{"formula": "tetragonal WIr4Ag3", "sg": "No. 139", "xc": "r²SCAN", "c33 [GPa]": 277.0, "c44 [GPa]": 95.21, "polycrystalline Poisson's ratio ν (Hill average)": 0.331, "longitudinal sound speed in the polycrystalline material [km/s]": 4.427, "isotropic aggregate V_S [km/s]": 2.227, "Debye temperature derived from elastic moduli [K]": 298.8}